When Zr5C3N2 (space group R-3m) is calculated with PBEsol, the N(E) within ~0.4 eV of E$_F$ is 0.234 states/eV per atom.

We ran r2SCAN+D3(BJ) on a sheet of W2Mo3S9Se (space group Cm) (1 layer) and found that its cleavage energy E$_{cl}$ is 0.5 J/m2.

We ran EAM (force field) on monoclinic Cu$_7$Ni$_3$ (space group C2/m, No. 12) and found that its bulk modulus B is 151 GPa.

We ran r2SCAN on tetragonal Ni$_2$MgSi$_2$ (space group I4/mmm, No. 139) and found that its cell volume per atom is 14 Å³ per atom.